{"formula": "CS2", "sg": "P42/nmc", "xc": "HSE", "calculated band gap [eV]": 0.73}
{"formula": "HfWO5", "sg": "P-1", "xc": "r²SCAN+rVV10", "calculated band gap [eV]": 2.40}
{"formula": "HgNiSe2", "sg": "P1", "xc": "r²SCAN+rVV10", "density [g/cm³]": 8.27, "energy above competing phases [meV/atom]": 33, "cohesive energy [eV/atom]": 3.06, "states at Fermi level [per eV per atom]": 0.20}
{"formula": "Mg2TaO4", "sg": "C222_1", "xc": "r²SCAN", "volume [Å³ per atom]": 11.3}
{"formula": "LaGe3N5", "sg": "Pna21", "xc": "r²SCAN", "net moment [μB per atom]": 0.00}
{"formula": "Nb3Mo9Mn8C4", "sg": "R32", "xc": "r²SCAN", "net moment [μB per atom]": 0.00}
{"formula": "SrTiNb2N5", "sg": "C2/m", "xc": "r²SCAN", "energy of formation [eV per atom]": -1.37}
{"formula": "RuIrO5", "sg": "P2_1/c", "xc": "r²SCAN+U+rVV10", "largest atomic moment [μB]": 1.17, "magnetisation [T]": 0.00, "size of the spin polarisation at Fermi level [%]": 0.00, "lead of parallel spins over the best other order [meV per magnetic atom]": -167}